DFT results

Q: What does r²SCAN+rVV10 give for Zn2GeSiP4 (I-4)?
A: The crystallographic density Dx is 3.84 g/cc, the formation energy ΔEcp relative to the most competing phases is 0 meV atom⁻¹ and the cohesive energy per atom is 3.65 eV atom⁻¹.

Q: What does r²SCAN+rVV10 give for tetragonal CdHgMg2Se4 (I-42m)?
A: The crystallographic density Dx is 5.15 g/cc, the formation energy ΔEcp relative to the most competing phases is 26 meV atom⁻¹ and the cohesive energy per atom is 3.02 eV atom⁻¹.